crystal; symmetry; functional; net spin magnetization [T]; measured
orthorhombic Ti2Co3Ni3; Pmmm; r2SCAN with spin–orbit coupling; 0.34; -
cubic Co4N; Pm-3m; r2SCAN with spin–orbit coupling; 1.56; -
orthorhombic K2LiMnP2; Ibam; r2SCAN with spin–orbit coupling; 0.33; -
tetragonal Y3MnGa12; P4/mmm; r2SCAN with spin–orbit coupling; 0.15; -
ScZrCo2; Fm-3m; r2SCAN with spin–orbit coupling; 0.22; -
cubic Cs2NaGdBr6; Fm-3m; r2SCAN with spin–orbit coupling; 0.23; -
orthorhombic CuNiGeS4; Imma; r2SCAN with spin–orbit coupling; 0.10; -
tetragonal Zr4Co; I4/m; r2SCAN with spin–orbit coupling; 0.15; -
cubic AgTi2S4; Fd-3m; r2SCAN with spin–orbit coupling; 0.08; -
orthorhombic GdClF2; Cmcm; r2SCAN with spin–orbit coupling; 1.24; -
cubic Lu6Mn23; Fm-3m; r2SCAN with spin–orbit coupling; 0.82; saturation moment per atom = 0.317 μB
rhombohedral Ti2NbFe9; R-3m; r2SCAN with spin–orbit coupling; 1.31; -
cubic TiCoPtIn; F-43m; r2SCAN with spin–orbit coupling; 0.37; -
cubic Mn2TaAl; Fm-3m; r2SCAN with spin–orbit coupling; 0.92; -
Mn7FeO10Cl3; Fm-3m; r2SCAN with spin–orbit coupling; 0.78; -
orthorhombic RbMoF6; Immm; r2SCAN with spin–orbit coupling; 0.06; -
ScFe4Zn; F-43m; r2SCAN with spin–orbit coupling; 1.26; -
rhombohedral CaMn4S8; R-3m; r2SCAN with spin–orbit coupling; 0.19; -
cubic HfFe4Sb; F-43m; r2SCAN with spin–orbit coupling; 1.21; -
monoclinic RaGd2F8; C2/m; r2SCAN with spin–orbit coupling; 0.99; -
tetragonal NbMn2Ga5; I4/mmm; r2SCAN with spin–orbit coupling; 0.57; -
RbEu2Br5; I4/mcm; r2SCAN with spin–orbit coupling; 0.65; -
cubic NbFeNi4; F-43m; r2SCAN with spin–orbit coupling; 0.56; -
cubic CuNi5S8; F-43m; r2SCAN with spin–orbit coupling; 0.06; -